DFT results

[PBEsol] ScY₃Ga₂N₆ (P3m1): theoretical band gap = 0.87 eV
[PET-OMat-S (machine-learned potential)] MgCdGe₂As₄ (I4̄), at 3 GPa: lowest zone-centre optic mode frequency (negative when imaginary) = 44.52 cm^-1
[r2SCAN] TeO3 (R-3c) (remark: doubtful: two programs disagree under PBEsol): theoretical Eg^dir = 1.965 eV
[PBEsol] NaInPbO₄ (I4̄): hole effective mass mh* harmonically averaged over directions = 1.157 m_e, GH = 8.70 GPa, Young's modulus (Voigt–Reuss–Hill average) = 23.86 GPa, elastic constant C11 = 45.72 GPa, elastic constant C12 = 31.57 GPa